Calculated properties

Experimentally, BaZrO3 (perovskite type, Pm-3m) has a density of 6.232 g/cm³ (X-ray cell volume). At the PBEsol level, BaZrO3 in I4/mcm shows a density of 6.275 g/cm³, a mean distance to the nearest neighbour of 2.247 Å, a lattice constant a of 5.910 Å, a lattice constant c of 8.382 Å and a mean distance from the Ba site to its first shell of neighbours of 2.913 Å.

At the optB88-vdW level, Zn5S4Se in I-4m2 (+1.2% biaxial strain in the (001) plane) shows an electron effective mass of 0.15 electron masses.

According to PBEsol, ruthenium cobalt nickel silicide (Ru2CoNiSi8) in Cm (+2% strain along the [010] axis, no transverse cell relaxation) has a mean distance to the nearest neighbour of 2.325 Å, a shortest distance from Si to its first shell of neighbours of 2.265 Å and a longest distance from Si to its first shell of neighbours of 2.871 Å.

According to PBEsol, lead tin selenide (PbSn4Se5) in I4/mmm (-1.6% (001) biaxial strain) has a volume of 25.9 Å³ per atom.

At the r²SCAN level, lead bismuth hafnium oxide (PbBi2HfO6) in Pmm2 (remark: doubtful) shows a hole mass (harmonic mean over directions) of 1.165 m_e.

According to PW91, lead hafnium tin oxide (Pb2HfSnO6) in Pmm2 (+2% (010) biaxial strain) has a calculated band gap of 2.66 eV.

At the optB88-vdW level, In2GaN3 in P3m1 (remark: doubtful: the gap is so narrow that the bands may be crossed or inverted) shows a calculated band gap of 0.05 eV.

According to rSCAN, niobium tungsten vanadium sulfide (NbWV2S8) in P-6m2 (FM) has a density of states within about 0.4 eV of the Fermi level of 0.271 states/eV per atom, a spin polarisation near the Fermi level of -7.45 % and a largest spin moment on one atom of 0.993 μB.

As measured, unstrained AlN (wurtzite, P63mc) has a density of 3.3 g/cm³ (298 K). At the PBE level, layered hexagonal AlN in P63/mmc (-1.2% uniaxial strain along [0001]) shows a lattice constant a of 3.322 Å, a lattice constant c of 4.137 Å, a density of 3.442 g/cm³, a mean distance to the nearest neighbour of 1.918 Å, a shortest distance from N to its first shell of neighbours of 1.918 Å and a longest distance from N to its first shell of neighbours of 2.069 Å.

According to PET-MAD-S 1.6 (machine-learned potential), ordered In1.5Ga0.5O3 in R3 (+1.2% (11-20) biaxial strain) has a volume of 12.0 Å³ per atom.

At the WC level, ordered Zr0.5Ti0.5Si in Pmm2 (P = 15 GPa) shows a density of states within about 0.2 eV of the Fermi level of 0.493 states/eV per atom and a mean Fermi velocity of 5.088 10⁵ m/s.

In experiments on unstrained C (diamond, Fd-3m), the smallest direct gap is 7.5 eV (approximate). At the HSE06@PBE level, diamond (C) (-3% strain applied along the [001] axis) shows a calculated smallest direct gap of 6.347 eV.

At the PBEsol level, a nanosheet of hafnium tin titanium sulfide (Hf2SnTiS8) shows a hole mass (harmonic mean over directions) of 0.329 m_e.

At the PBEsol level, MgCd3S2Se2 in Amm2 shows a calculated band gap of 1.08 eV.

At the vdW-DF-cx level, ordered In0.5Al0.5O in P4/mmm shows a volume of 14.2 Å³ per atom.

According to PBE, Mo4Se3Te5 in Pm (+2% biaxial strain in the (001) plane) has a density of states within about 0.4 eV of the Fermi level of 0.367 states/eV per atom.